DFT results

RbAgS3, (001) film, about 10 Å thick (on the ordered crystal's own axes), with Te for the outermost S by DFT-PBEsol -> valence band maximum below the vacuum level 4.77 eV
HfZr3N4 in P4/mmm, P_N (next to 6 Zr), substitution level 1/16 by hybrid DFT (HSE06) -> ΔE_sub 3.23 eV
CrHfAs2 in P-3m1 by DFT (r2SCAN) -> density of states within about 0.4 eV of the Fermi energy 0.416 states/eV per atom, maximum atom-resolved spin moment 3.167 Bohr magnetons
LuCo2Ge2 in I4/mmm by r²SCAN+rVV10 -> density of states within about 0.2 eV of the Fermi energy 0.457 states/eV per atom